{"formula": "BaSiTeO6", "sg": "P312", "xc": "HSEsol", "calculated Eg (direct) [eV]": 5.77, "crystallographic density Dx [g/cm³]": 5.29, "E_compound − E_competing phases [meV per atom]": -4}
{"formula": "CI6Cl3", "sg": "Cm", "xc": "HSE06", "calculated Eg (direct) [eV]": 1.82}
{"formula": "CaFe₃O₅", "sg": "Cmcm", "xc": "r2SCAN+U+rVV10", "calculated Eg (direct) [eV]": 1.48}
{"formula": "MnPdF₄", "sg": "Pmmm", "xc": "r2SCAN+U", "calculated Eg (direct) [eV]": 1.52}
{"formula": "monoclinic As₂Se₃", "xc": "r2SCAN", "calculated Eg (direct) [eV]": 1.97, "experiment": "As2Se3 (phase not stated): smallest direct gap = 2.2 eV (single crystal, optical absorption and photoconduction)"}
{"formula": "N₂S₃O₂·H₂O", "sg": "Cm", "xc": "r2SCAN+D4", "calculated Eg (direct) [eV]": 1.93}
{"formula": "BaCa2F6", "sg": "I4/mmm", "xc": "HSE06", "calculated Eg (direct) [eV]": 8.52}
{"formula": "Ba₂RuH₆", "sg": "Fm-3m", "xc": "HSE06", "calculated Eg (direct) [eV]": 3.43}
{"formula": "KNbS₂", "sg": "P6₃/mmc", "xc": "HSEsol", "calculated Eg (direct) [eV]": 1.62, "crystallographic density Dx [g/cm³]": 4.23}
{"formula": "PbZrF₆", "sg": "Ama2", "xc": "PBE", "calculated Eg (direct) [eV]": 5.78}
{"formula": "nadorite (PbSbO₂Cl)", "xc": "HSE06", "calculated Eg (direct) [eV]": 2.80, "calculated Eg^SOC [eV]": 2.65}
{"formula": "KNbSe₂", "sg": "P6₃/mmc", "xc": "HSE06", "calculated Eg (direct) [eV]": 1.38}
{"formula": "Sr₃SiO₅", "sg": "P4/ncc", "xc": "r2SCAN", "calculated Eg (direct) [eV]": 4.67}
{"formula": "Lu₅Ga₃O₁₂", "sg": "P-1", "xc": "HSE06", "calculated Eg (direct) [eV]": 5.57, "crystallographic density Dx [g/cm³]": 9.32}
{"formula": "TlBa₂BiTe₄", "sg": "C2/m", "xc": "HSE06", "calculated Eg (direct) [eV]": 1.45}
{"formula": "BaYb₂NiO₅", "sg": "Immm", "xc": "HSE06", "calculated Eg (direct) [eV]": 3.66, "crystallographic density Dx [g/cm³]": 8.66}
{"formula": "Be₄CoS₅", "sg": "I-4", "xc": "r2SCAN", "calculated Eg (direct) [eV]": 2.01}
{"formula": "ReCl₄", "sg": "C2", "xc": "HSE06", "calculated Eg (direct) [eV]": 2.47}
{"formula": "CsYTe₂", "sg": "R-3m", "xc": "HSE06", "calculated Eg (direct) [eV]": 2.75}
{"formula": "MgSO₄", "sg": "I-4", "xc": "HSE06", "calculated Eg (direct) [eV]": 7.38, "crystallographic density Dx [g/cm³]": 1.88, "experiment": "MgSO4 (orthorhombic): density = 2.908 g/cm³ (calculated crystallographic density)"}
{"formula": "Pd₂I₅Br", "sg": "P-1", "xc": "HSE06", "calculated Eg (direct) [eV]": 0.34}
{"formula": "cubic K₂SnBr₆", "xc": "HSE06", "calculated Eg (direct) [eV]": 2.16}
{"formula": "K₂OsSnH₆", "sg": "Fm-3m", "xc": "HSE06", "calculated Eg (direct) [eV]": 1.81}
{"formula": "Pb₂HgO₂Br₂", "sg": "C2/m", "xc": "HSE06", "calculated Eg (direct) [eV]": 3.29}